First-principles data

amorphous In-Ga-Zn oxide (In:Ga:Zn = 1:4:1), O atom (neighbours Ga at 1.91 Å (which has 4 O), Ga at 2.16 Å (5 O), In at 2.21 Å (5 O), In at 2.23 Å (6 O); 3.27 Å from the defect) at an O vacancy (charge +1; the missing O was bonded to 1 In, 2 Ga and 1 Zn; nearest metals In at 2.1 Å, Ga at 2.4 Å, Zn at 2.6 Å, Ga at 2.8 Å and Zn at 3.2 Å)
functional: LAK on r2SCAN geometries
remark: not checked against measurements; a learned potential made the glass; this form is never the stable one in HSE06
oxygen-17 isotropic hyperfine coupling (HFC): -95.0 MHz
principal ¹⁷O hyperfine coupling constant of smallest magnitude: -77.0 MHz
intermediate-magnitude principal component of the oxygen-17 hyperfine interaction: -77.0 MHz
largest-magnitude principal component of the oxygen-17 hyperfine interaction: -132 MHz

am-InGaZnO4, O atom (neighbours Ga at 1.87 Å (which has 3 O), Ga at 2.00 Å (5 O), In at 2.07 Å (4 O); 2.39 Å from the defect) at an O vacancy (charge +1; the missing O was bonded to 2 In, 1 Ga and 1 Zn; nearest metals Ga at 1.7 Å, In at 2.4 Å, Zn at 2.6 Å, In at 2.8 Å and Zn at 3.2 Å)
functional: r²SCAN
remark: not checked against measurements; a learned potential made the glass; this form is never the stable one in HSE06
oxygen-17 isotropic hyperfine coupling (HFC): -60.6 MHz
principal ¹⁷O hyperfine coupling constant of smallest magnitude: -47.5 MHz
intermediate-magnitude principal component of the oxygen-17 hyperfine interaction: -48.3 MHz
largest-magnitude principal component of the oxygen-17 hyperfine interaction: -85.9 MHz